Q: What does HSE06 on r2SCAN+rVV10 geometries give for erbium-doped HfO$_{2}$ in the polar Pca2_1 phase, Er on 6.25% of cation sites with compensating V_O on 1.56% of O sites (epitaxially strained to the (001) plane of the polar phase at +2% biaxial strain, in its own lowest-energy orientation, single Hf$_{30}$Er$_{2}$O$_{63}$ SQS) (remark: not checked against measurements)?
A: The energy above the polar Pca2_1 film is -11.9 meV per formula unit.

Task: estimate the r2SCAN+rVV10 result for lanthanum-doped ZrO$_{2}$ in the polar Pca2_1 phase, La on 6.25% of cation sites with compensating V_O on 1.56% of O sites (epitaxially strained to the (111) plane of the polar phase at +1% biaxial strain, in its own lowest-energy orientation, single Zr$_{30}$La$_{2}$O$_{63}$ SQS) (remark: not checked against measurements).
Answer: energy above the polar Pca2_1 film 0.0 meV per formula unit

Q: What does GGA-PBEsol give for In-doped, O-deficient tetragonal ZrO$_{2}$ (P42/nmc) with In on 6.25% of cation sites and compensating vacancies on 1.56% of O sites (epitaxially strained to the (001) plane of the polar phase at -2% biaxial strain, in its own lowest-energy orientation, single Zr$_{30}$In$_{2}$O$_{63}$ SQS) (remark: the same calculation in r2SCAN+rVV10 missed its lab check)?
A: The energy above the polar Pca2_1 film is 1.0 meV per formula unit.

Q: What does GGA-PBEsol give for orthorhombic (oIII, Pca2_1) ZrO$_{2}$ with 3.12% of its oxygen sites left vacant without charge compensation (in-plane lattice fixed to that of the (001)-oriented polar phase under +2% biaxial strain, own lowest-energy orientation, Zr$_{32}$O$_{62}$ supercell) (remark: not checked against measurements)?
A: The energy above the polar Pca2_1 film is -4.8 meV per formula unit.